V$_{4}$GeC$_{2}$ [#63] by r2SCAN → absorption of a small sphere in water (400 to 700 nm) 14 μm²/μm³, absorption of a small sphere in water (700 to 1350 nm) 4.3 μm²/μm³
CaRh$_{2}$Cu$_{4}$ [#139] by r2SCAN → absorption of a small sphere in water (400 to 700 nm) 17 μm²/μm³, absorption of a small sphere in water (700 to 1350 nm) 5.7 μm²/μm³